compound	space group	system	method	electron work function [eV]
Mo2NiRu	No. 59	(101) slab, no spin	r2SCAN	4.2
CaYNiGa3	No. 119	(001) slab, no spin	PBEsol	2.6
Y2Ru2Sn	Immm	(001) surface	r2SCAN	2.5
Heusler Co2MnSb	Fm-3m	(110) surface	r2SCAN	4.4
La6Rh5	No. 162	(0001) slab	r2SCAN	2.9
L12 triiron aluminide	-	(110) slab	r2SCAN	4.2
Ho2ScNi2	R-3	(2-1-16) surface, no spin	r2SCAN	3.3
ordered Co3Ge0.5Si0.5	No. 59	(100) slab	r2SCAN	4.9
CoIr2	P63/mmc	(20-21) surface	LDA	5.6
BaCuH	No. 194	(10-13) slab	r2SCAN	2.3
Pt4Si	No. 141	(001) slab	r2SCAN	5.6
Zr3Ta2N4	No. 194	(10-13) slab	r2SCAN	3.4
Ti4N5	No. 87	(100) slab	PBEsol	4.4
Sc2CoAl3	No. 194	(10-10) slab	r2SCAN	3.5
germanium antimonide (GeSb)	No. 166	(0001) slab	r2SCAN	5.0
WNiPt	No. 62	(013) slab, no spin	r2SCAN	5.1
YSnSb4Te4	No. 166	(0001) slab	r2SCAN	5.5
LiPtBi	No. 194	(10-10) slab	r2SCAN+rVV10	3.3
Hf3GaGe4Te	No. 119	(001) slab	r2SCAN+rVV10	4.9
YZrWOs3	No. 186	(21-30) slab	r2SCAN	3.8
ScZr2Ge3	No. 63	(010) slab	r2SCAN	4.5
CuAl	No. 10	(100) slab	r2SCAN	4.3
TiNbCuZnGa4	P4/mmm	(111) surface	r2SCAN	4.1
YIrZn	No. 62	(102) slab	r2SCAN	3.5
Zr3Re2Si3C	P63/mcm	(21-30) surface	r2SCAN	4.4
ZrFe4Si2	Pnnm	(211) surface	r2SCAN	4.3
Zr2S	No. 62	(102) slab	r2SCAN+rVV10	3.4
Ba2O	P4/nmm	(101) surface	r2SCAN+rVV10	2.3
Nb3AsS3	No. 176	(21-31) slab	r2SCAN+rVV10	4.1
RuAl2	I4/mmm	(105) surface	r2SCAN	4.3
Hf2Zr4AgHg	No. 47	(210) slab	r2SCAN+rVV10	3.8
BaZr2GeO	No. 129	(001) slab	r2SCAN	2.9